DFT results

1. CaPtIn (Pnma), r2SCAN-optimized geometry with lattice parameters b < a < c: HSE06 resistivity–mean free path product for transport along a, constant-λ approximation 18.7 ×10⁻¹⁶ Ω m², (ρ₀λ)_b, constant mean free path 11.7 ×10⁻¹⁶ Ω m², resistivity–mean free path product for transport along c, constant-λ approximation 23.4 ×10⁻¹⁶ Ω m², ratio λ/⟨σ⟩ of mean free path to direction-averaged conductivity (constant λ) 16.6 ×10⁻¹⁶ Ω m²